Simulation summary

PBE predicts that beta-cristobalite SiO₂ [#227] (external pressure of 1.5 GPa) (remark: doubtful) has a hole effective mass (harmonic mean over directions) of 1.577 m_0. rev-vdW-DF2 gives Sc3AlB2N6 [Cm] (remark: doubtful) a hole effective mass (harmonic mean over directions) of 2.399 m_0. LDA gives ScYAlN₃ [#156] (remark: doubtful: the gap is so narrow that the bands may be inverted) a hole effective mass (harmonic mean over directions) of 0.429 m_0. r2SCAN predicts that ZrGe₅N₈ [#166] has a hole effective mass (harmonic mean over directions) of 0.447 m_0. GFN1-xTB (tight binding) gives WSe₃ [#130] (remark: doubtful: it relaxed to a cell whose proportions differ from the given one's by over 8%) a hole effective mass (harmonic mean over directions) of 0.963 m_0. mBJ gives InBN₂ [#156] a hole effective mass (harmonic mean over directions) of 0.578 m_0. PBEsol predicts that ScPb₂SbO₆ [#123] (uniaxial strain ∥ [110]: -1%) has a hole effective mass (harmonic mean over directions) of 0.552 m_0, a strain energy per atom of 1.155 meV/atom and a uniaxial stress (tension positive) of -2.568 GPa. r2SCAN+D3(BJ) gives W₂Mo₂SSe₇ [#6] ((001) biaxial strain, ε_∥ = +4.5%, ε_⊥ = 0) a hole effective mass (harmonic mean over directions) of 0.729 m_0, a strain energy per atom of 56.75 meV/atom and a half-trace of the in-plane stress tensor (compression negative) of 9.308 GPa. PBE+D3(BJ) predicts that Mo₄SSe₇ [#6] (uniaxial strain ∥ [100]: +2.4%) has a hole effective mass (harmonic mean over directions) of 0.839 m_0, a strain energy per atom of 5.684 meV/atom and a uniaxial stress (tension positive) of 4.008 GPa. PBE+D3(BJ) gives WMo₃S₈ [#25] ((010) biaxial strain, ε_∥ = +2.4%, ε_⊥ = 0) a hole effective mass (harmonic mean over directions) of 0.638 m_0, a strain energy per atom of 16.38 meV/atom and a half-trace of the in-plane stress tensor (compression negative) of 6.312 GPa. PW91 predicts that WMoO₆ [#4] (uniaxial strain ∥ [010]: -2.25%) has a hole effective mass (harmonic mean over directions) of 1.717 m_0. PBE gives PbSrSn2O6 [Pmm2] (remark: doubtful) a hole effective mass (harmonic mean over directions) of 1.679 m_0.